compound & system & theory & remark & Bader effective charge of tungsten in the ground state [e] & Q$_{Bader}$ of W (final state, incl. core-hole charge) [e] \\
\hline
W(110), with half a layer of O in threefold hollows (2×1) & surface W atom (bonded to 2 O and 10 W, and to Cl of the adsorbate; 1.1 Å below the adsorbate-free surface's top heavy atom) beside reacted MoO2Cl2 (split into ClMoO2 (on W) and Cl (on W)), coverage 0.88 per nm² & r2SCAN on r2SCAN+rVV10 geometries & other products may be lower & 0.76 & 0.21 \\